With PBEsol, we obtain for NbMoPtAl$_{5}$ in Pmm2, orthorhombic a lowest optical phonon at the zone centre (negative if imaginary) of 106.9 cm⁻¹.